DFT results

According to ωB97M-V//ωB97X-D3(BJ), gaseous TaH3 (name: tantalum trihydride) has a tantalum 5d content of the orbital vacated by vertical electron removal of 97 % and an rms radius of the hole orbital for vertical ionization of 1.3 Å.
According to ωB97M-V//ωB97X-D3(BJ), gaseous TaCl2I (name: dichloroiodotantalum) (remark: a ground state's spin is unsure) has a tantalum 5d content of the orbital vacated by vertical electron removal of 73 %, an iodine 5p content of the orbital vacated by vertical electron removal of 18 %, a chlorine 3p content of the orbital vacated by vertical electron removal of 5 % and an rms radius of the hole orbital for vertical ionization of 1.7 Å.
At the ωB97M-V//ωB97X-D3(BJ) level, gaseous TaCl3(OiPr) (name: trichloro(isopropoxo)tantalum) shows a tantalum 5d content of the orbital vacated by vertical electron removal of 66 %, a chlorine 3p content of the orbital vacated by vertical electron removal of 18 %, a tantalum 6s content of the orbital vacated by vertical electron removal of 7 %, a contribution from outside the free atoms' occupied shells to the orbital emptied by vertical ionisation of 6 % and an rms radius of the hole orbital for vertical ionization of 1.6 Å.